Computed values

Cl at an interstitial site in low-density amorphous InGaZnO4, ρ = 5.24 g cm⁻³, vs. ½Cl2, Fermi level set to the CB edge, relaxed site structure for q = -1: twofold-coordinated chloride, r(Cl–Zn) = 2.41 Å and r(Cl–In) = 2.63 Å by HSE06 (remark: a learned potential made the glass; not checked against measurements; one site in one model) -> formation energy in charge state -1 -1.20 eV
formation of the Cl⁺ fragment ion from gaseous IrCl4⁺ by neutral loss of IrCl3 by ωB97M-V//ωB97X-D3(BJ) (remark: not checked against measurements) -> D(0 K) 5.65 eV
otherwise H-passivated Si(111) surface, reaction CH3* + H* → CH4(g) (recombinative desorption) at two neighbouring top atoms (Si-CH3 and Si-H), in-plane supercell area of 1.15 nm² by r2SCAN+rVV10 (remark: this method missed its lab check on barriers; a state with two lone dangling bonds may have a lower, spin-polarized form) -> activation energy 3.15 eV, reverse barrier from the adsorbed products 1.11 eV
isolated neutral F–Ti diatomic system, classical trajectories on the repulsive branch of the lowest potential curve found, Ti impinging on stationary F, laboratory impact energy by scalar-relativistic r2SCAN (remark: not checked against measurements) -> nuclear stopping cross section at 352 eV 309 eV Å², nuclear stopping cross section at 1056 eV 538 eV Å², nuclear stopping cross section at 3520 eV 880 eV Å², nuclear stopping cross section at 10559 eV 1090 eV Å²
amorphous phase of In-Ga-Zn-O with 1:3:6 cation stoichiometry, O vacancy holding one H (charge 0; as H on metal; the missing O was bonded to 1 Ga and 3 Zn; nearest metals Zn at 1.8 Å, Ga at 1.9 Å, Zn at 2.2 Å, Zn at 2.7 Å and Zn at 3.5 Å) by r²SCAN (remark: not checked against measurements; a learned potential made the glass; it may ionize in a larger cell; this form is never the stable one in HSE06) -> standard deviation of the full EPR spectrum due to In, Ga and H hyperfine splittings 11.8 mT, rms width of the whole ESR spectrum from In, Ga and H hyperfine coupling with the dominant nucleus omitted 3.8 mT, fractional spin participation ratio in a supercell of approximately 150 atoms 0.072
dried a-SiO2 substrate with strained Si exposed at the surface and free OH at 1.4 groups/nm², reaction SiH3Me → SiCH5* + H* (SiH3Me = methylsilane), A = 1.45 nm² per cell by r2SCAN+rVV10 (remark: not checked against measurements; one patch of a glass that a learned potential made; the slab has a lower form) -> energy change of reaction from isolated reactants to adsorbed products -1.55 eV
process ZrCl3Br(g) + e⁻ → ZrCl2Br(g) + Cl⁺(g) + 2e⁻ by ωB97M-V//ωB97X-D3(BJ) (remark: not checked against measurements) -> thermochemical onset at 0 K 17.83 eV
SiC in P63mc, As on Si's site at the double Shockley stacking fault (6,2) on (0001), 4H polytype, Zhdanov numbers counted towards the Si face, charge +1 by HSE06 on r2SCAN geometries (VASP) (remark: not checked against measurements; uncertain by about 0.01 eV from the potential step across the fault) -> energy change on moving the guest from a bulk cubic site on its lower-energy side of the polar fault to the site nearest the fault plane (negative if bound) 0.087 eV, energy change on moving the guest from a bulk cubic site on its lower-energy side of the polar fault to the lowest-energy site near the fault (negative if bound) 0.020 eV
HF2⁻-induced Si–O bond scission in Si(CH3)2(OH)–OH (low-k OSG cluster model) in aqueous solution, 3 added explicit waters, c(etchant) = 1 mol/L, along the associative path by DLPNO-CCSD(T)/CBS//B3LYP-D4 plus ωB97M-V/SMD solvation (remark: this method missed its lab check) -> effective activation Gibbs energy at 25 °C (maximum rise above the lowest preceding minimum, reactants included) 65.4 kJ/mol, lg(k/s⁻¹) per bond from Eyring theory at 25 °C and c(etchant) = 1 mol/L 1.3
P_Al at the Al3Sc(111)//Ru(0001) CSL interface, A = 0.87 nm² per solute, coincidence lattice of 3:13 surface meshes, azimuthal rotation 16.1°, Ru strained by 2.7% and 2.7% by PBEsol (remark: the same calculation in r2SCAN missed its lab check; an idealized interface, with no sites tried inside the Ru; the conductor would break within itself first) -> Δ(2γ_int) per solute atom in the Rice-Wang model, solute on the Ru fracture surface (negative = embrittling) -0.53 eV
reaction Al(acac)(CH3)* → Al(CH3)* + acac* on Cu(111), acac: acetylacetonate by harmonic transition-state theory on optB88-vdW//rev-vdW-DF2 (remark: the same calculation in rev-vdW-DF2 missed its lab check on barriers) -> log10(k_f/s⁻¹) at 200 °C -8.1, log10(k_f/s⁻¹) at 300 °C -4.3, log10(k_f/s⁻¹) at 400 °C -1.6, log10 of the backward rate constant in site⁻¹ s⁻¹ at 300 °C and unit coverages 12.3
rutile GeO2, Al on the Ge site, charge 0, spin 1/2, about Cs symmetry, nucleus: O with 2 Ge at 1.85 to 1.87 Å and 1 Al at 1.91 Å, 2.66 Å from the atom with the most spin, mean of 2 alike by HSE06 -> atomic p spin population ρ_p (PAW sphere) 0.032 electrons
H/Mo(110) with 7.2 H atoms nm⁻² adsorbed on the originally clean surface, surface area of 0.84 nm² per cell by r2SCAN+rVV10 (remark: from a provisional projection) -> ⟨ICOHP⟩ of intact Mo–Mo back bonds, before modification, surface Mo sites taking up 2 added H -2.27 eV, average back-bond ICOHP to Mo after surface modification (unbroken bonds, surface Mo with 2 added H) -2.07 eV
interstitial N in the subsurface of Al-terminated θ-CuAl2(001), weakest-bound N at 5.5 atoms/nm² (4/cell), most stable site at 2.15–4.3 Å depth, others still adsorbed by rev-vdW-DF2 -> N local vibrational mode (LVM) frequency, lowest of three, host frozen 513 1/cm, frequency ν of the second stiffest of the three localized N modes with the host held fixed 519 1/cm, N vibrational frequency (highest of three modes, frozen lattice) 542 1/cm
Mo(NH2)(PF3)3* on the Mo/N-terminated β-Mo2N(001) surface by rev-vdW-DF2 (remark: this method missed its lab check) -> reaction energy of formation from solid molybdenum and the gases HF, PH3, NH3 and H2 -8.86 eV
AlMe3 adsorbed on bare NiSi(010), in the setting Pnma, whose b is the shortest axis, coverage 0.89 × 10¹⁴ cm⁻², molecular state by vdW-DF2 (remark: the slab relaxes otherwise than in r2SCAN+rVV10; the thin slab distorts; the surface is metastable, as it has a lower form; at best metastable, as a reacted form is lower in r2SCAN+rVV10) -> minimum Al-Ni distance between adsorbate Al and surface Ni 2.49 Å